Calculated properties

Task: estimate the DFT (PBEsol) result for CoNi2PdGe4 (space group Pm) (on the lattice of CoPt2PdGe4).
Answer: mean density of states in a window of roughly ±0.2 eV centred on E_F 0.419 states/eV per atom

Task: estimate the SOGGA11 result for monoclinic Cu6Ba3SiGe2 (space group C2/m, no. 12) (+2.25% (001) biaxial strain).
Answer: mean density of states in a window of roughly ±0.4 eV centred on E_F 0.404 states/eV per atom

Task: estimate the DFT-LDA result for tetragonal Al3LaMg4 (space group P4/mmm, no. 123).
Answer: V/N 23.0 Å³ per atom

Q: What does PET-OMAD-S (machine-learned potential) give for monoclinic AgPt2Ru3 (space group Cm, no. 8) (+0.5% (001) biaxial strain)?
A: The V/N is 14.5 Å³ per atom.